DFT results

GaBNSb (P3m1), (11-20) surface, 8.6 Å film / DFT-PBEsol / density of states N(E) averaged over approximately E$_F$ ± 0.2 eV 0.095 states/eV per atom
PbMgSeTe (R3m, No. 160), aluminum replacing lead, substituted fraction x = 1/7 / r2SCAN+rVV10 / ΔE$_{sub}$ 1.14 eV
ordered Hf$_{0.5}$Ti$_{0.5}$N (P4/nmm, No. 129) / SCAN / calculated band gap E$_g$ 0.00 eV
(100) WMnCo$_2$P$_2$ surface (Pmn2$_1$, No. 31), 7.1-Å-thick slab / SevenNet-l3i5 (machine-learned potential) / surface energy γ 2.08 J m⁻²
Rb$_4$AlGa$_3$O$_8$ (P-4m2, No. 115) / DFT-PBEsol / E$_{form}$ -1.98 eV/atom
CdInGaSe$_4$ (I-4, No. 82) / DFT-PBE (remark: doubtful) / static dielectric constant 11.3
(100) cotunnite-type barium hydride surface, 13.3-Å-thick slab / HSE06@PBE / calculated band gap E$_g$ 3.83 eV
Mo3Al (Immm), (010) surface, 4.4 Å film / r2SCAN+rVV10 / density of states N(E) averaged over approximately E$_F$ ± 0.2 eV 1.086 states/eV per atom
InAl$_2$P$_3$ (P3m1, No. 156), sheet, layer count 2 / DFT (LDA) (remark: doubtful) / E$_{vac}$ − E$_F$ 5.70 eV
rock-salt rubidium hydride (Fm-3m, No. 225) / PET-OMAD-S (machine-learned potential) / E$_{form}$ -0.18 eV/atom [measured: formation enthalpy = -12 kcal/mol (rock-salt, 298 K)]
InGa3S4 (P3m1), neutral In vacancy, 32-atom cell, from the pure elements / rev-vdW-DF2 / formation energy E$_f$ 3.16 eV
(11-20) BeSiP$_2$ surface (R3m, No. 160), 7.2-Å-thick slab / PBE+D3 / ionization energy 5.36 eV
ReWS$_2$Se$_2$ (P-6m2, No. 187) / DFT-PBE / density of states N(E) averaged over approximately E$_F$ ± 0.4 eV 0.372 states/eV per atom
o-hafnium oxide (Pca2$_1$, No. 29), neutral hydrogen at an interstitial site, 24-atom supercell, Hf-rich conditions / DFT-PBEsol / formation energy E$_f$ 2.74 eV
beta-silicon nitride (P6$_3$/m, No. 176), neutral vacancy on the nitrogen sublattice (site 2 of 2), supercell of 28 atoms / DFT-PBE / net spin magnetization integrated over the cell 1 μB / maximum site-projected spin moment 0.268 μB
NbSTe (P-6m2, No. 187), bismuth replacing sulfur, substituted fraction x = 1/8 / PBE+D3(BJ) / ΔE$_{sub}$ 2.50 eV